First-principles data

Compound, Method, Result
"2H-C (10 µm thick, doping 1e16 cm⁻³)", "PBE bands corrected to HSE06 with PBE electron-phonon scattering, in energy-diffusion and device equations", breakdown voltage 1920 V
2H-AlGaN2 film 20 microns thick doped at 2.2 x 10^16 cm^-3, VASP (PBE), breakdown voltage 1310 V; peak breakdown field 3.46 MV/cm; log₁₀ J_tun at breakdown -3.94 A/cm²; impact ionisation threshold for holes 4.01 eV
"1 µm of GaP, doped to 1e15 cm⁻³", VASP (mBJ), breakdown voltage 54.2 V; threshold energy for electron-initiated impact ionization 3.45 eV; drift velocity of electrons at the breakdown electric field 0.666 10⁷ cm/s; E-field for a hole avalanche coefficient β_p of 10⁴ cm⁻¹ 0.505 MV/cm
layer of sphalerite-structure BN 17 micrometres thick containing 2 × 10¹⁵ dopants per cubic centimetre, "PBE bands corrected to HSE06 with PBE electron-phonon scattering, in energy-diffusion and device equations", breakdown voltage 5650 V
10-µm-thick 3C-AlGaN2 drift layer with a doping concentration of 1 × 10¹⁶ cm⁻³, VASP (PBE), breakdown voltage 1520 V; peak breakdown field 2.55 MV/cm; log₁₀ J_tun at breakdown -5.66 A/cm²; E-field for an electron avalanche coefficient of 10⁴ cm⁻¹ 3.42 MV/cm
GaAs region 1.15 µm thick with a doping level of 1 × 10¹⁵ cm⁻³, VASP (PBE), breakdown voltage 26.9 V; log₁₀ J_tun at breakdown 2.64 A/cm²; drift velocity of electrons at the breakdown electric field 0.552 10⁷ cm/s; E-field for a hole avalanche coefficient β_p of 10⁴ cm⁻¹ 0.215 MV/cm
"20 µm of 3C-BN, doped to 2.5e15 cm⁻³", "PBE bands corrected to HSE06 with PBE electron-phonon scattering, in energy-diffusion and device equations", breakdown voltage 6370 V
layer of sphalerite-structure SiC 10 micrometres thick containing 3.5 × 10¹⁵ dopants per cubic centimetre, Quantum ESPRESSO (PBE), breakdown voltage 658 V; peak breakdown field 0.964 MV/cm; E-field for an electron avalanche coefficient of 10⁴ cm⁻¹ 1.01 MV/cm
2H-GaN film 7 microns thick doped at 1 x 10^16 cm^-3, Quantum ESPRESSO (PBE), breakdown voltage 798 V; log₁₀ J_tun at breakdown -1.85 A/cm²; E-field for an electron avalanche coefficient of 10⁴ cm⁻¹ 2.23 MV/cm; impact ionisation threshold for holes 2.93 eV